DFT results

Task: estimate the HISS result for O vacancy with 2 added H atoms near the amorphous Al2O3/amorphous InGaZn4O7 interface (within non-crystalline Al2O3, 0.4 Å from interface no. 2) (remark: one site in one model; a nearby site is lower; a lower state of another sort isn't counted; includes a wider rearrangement of the stack; an unsure charge correction; a lower structure may be missing; the passivant doesn't stay bonded at the defect; not checked against measurements).
Answer: E_bind(2 H) referenced to free atoms, positive for binding, at EF = EV of a-InGaZn4O7 11.17 eV and passivation energy gain relative to 2 free H atoms (positive = bound), for a midgap Fermi level in a-InGaZn4O7 7.78 eV

Q: What does LDA on r2SCAN+rVV10 geometries give for a substrate-free ZrO2 film with a thickness of 6 cation layers, cut parallel to the (010) plane of the polar Pca21 crystal (top and bottom surfaces each with 2 adsorbed H2O per 27 Å² cell, polar direction c) (remark: not checked against measurements)?
A: The total energy referenced to the bulk monoclinic (P21/c) crystal and isolated H2O molecules at T = 0 K is -86.4 meV per cation and the energy of the parent bulk crystal relative to the bulk monoclinic (P21/c) phase is 40.1 meV per cation.